First-principles data

r2SCAN meta-GGA run on tetragonal Ta4AlSi (P4/mcc, #124) finished: cell parameter a = 6.250 Å, c = 5.087 Å
r2SCAN meta-GGA run on Cs2TlTiCl6 (R-3) finished: cell parameter a = 7.849 Å, c = 18.30 Å
r2SCAN meta-GGA run on hexagonal Ni5Si (P-62m, #189) finished: cell parameter a = 4.243 Å, c = 3.998 Å, crystallographic density Dx = 8.568 g/cm³, mean nearest-neighbour distance = 2.444 Å, minimum distance between any two atoms = 2.439 Å
r2SCAN meta-GGA run on orthorhombic Si2CGe (Cmm2, #35), arsenic at the germanium position (AsGe) (site 2 of 2), dopant: As, 12.5% finished: cell parameter a = 7.022 Å, length of lattice vector b = 14.04 Å, c = 4.868 Å, average distance from the impurity site to the 4 nearest atoms = 2.352 Å, change in average atomic volume = -0.294 %